Computed values

Bi occupying the Si lattice site at a (4,4)-type quadruple Shockley fault lying in the (0001) plane of C1 Si1 in P63mc (4H polytype, Zhdanov numbers counted towards the Si face, charge +1) was studied in r²SCAN (VASP) (remark: not checked against measurements; uncertain by about 0.01 eV from the potential step across the fault), where its segregation energy (on the site nearest the fault plane, negative if bound, from the bulk's hexagonal site, from the side of the polar fault on which the guest's energy is lower) equals 0.126 eV.
substitutional Nb at the Si site 3.0 Å below the Co/Si-terminated CoSi(100) surface was studied in r²SCAN+rVV10 on rescaled rev-vdW-DF2 geometries (remark: the same calculation in rev-vdW-DF2 missed its lab check on pure metals; the slab may have a lower magnetic state), where its segregation energy relative to the equivalent site 4.4 Å below the surface (negative if this site is favored) equals -0.11 eV.